DFT results

| compound | space group | functional | remark | energy of mixing from RbBr and AgBr in the Fm-3m structure [meV/atom] |
|---|---|---|---|---|
| RbAgBr2 | P4/mmm | LDA | doubtful: it includes the strain energy of another functional's geometry | 178.7 |
| Ag3RbBr4 | Pm-3m | PBEsol | doubtful: the cell and its end members may not have kept one structure | 148.6 |